DFT results

B20 NiSi (P213), Sn substituting for Si, 25% Sn by WC → mean density of states in a window of roughly ±0.4 eV centred on E_F 0.431 states/eV per atom